Calculated properties

## HfZrO4 (Pc), vacancy of O next to a vacancy of Zr, on the O site with 1 Hf + 2 Zr neighbours at a mean 2.11 Å, net spin 0 μB at charge -2 and 1 μB at charge -3
DD-r2SCAN results
remark: such values missed their lab check
vertical absorption energy for exciting an electron from the defect at charge -3 to the conduction band: 2.19 eV